First-principles data

Task: estimate the GGA-PBE result for γ′-CFe₄ (uniaxial ε_[110] = +2.4%, ε_⊥ = 0) (remark: doubtful).
Answer: energy relative to the unstrained cell 5.002 meV/atom